DFT results

When Tl2Np2HfS6 (space group C2/m) is calculated with r2SCAN+rVV10, the Tl 6s electron count per atom (filled states) is 1.9, the occupied Tl 6s band centre relative to the VBM is -5.03 eV, the Tl 6p electron count per atom (filled states) is 0.9, the Np 6d electron count per atom (filled states) is 2.0, the Np 5f electron count per atom (filled states) is 4.2 and the occupied Np 5f band centre relative to the VBM is -0.49 eV.
When GaZnMn4C2 (space group P-6m2) is calculated with DFT (r2SCAN), the elastic constant C11 is 288 GPa, the elastic constant C12 is 75.6 GPa, the elastic constant C13 is 83.6 GPa, the elastic constant C33 is 283 GPa and the elastic constant C44 is 101 GPa.
We ran DFT (r2SCAN) on SnMnCu2Te2S2 (space group C2) and found that its Mn quadrupolar coupling magnitude is 23.7 MHz, its highest ν_NQR(Mn) is 6.61 MHz, its electric field gradient (EFG) V_zz at tin nuclei is -4.58 ×10²¹ V/m², its EFG asymmetry parameter η at the Sn site is 0.52, its electric field gradient (EFG) V_zz at tellurium nuclei is 45.1 ×10²¹ V/m² and its EFG asymmetry parameter η at the Te site is 0.03.
When Fe2AgTlCl8 (space group R-3) is calculated with r2SCAN+U+rVV10, the volume is 25.5 Å³/atom.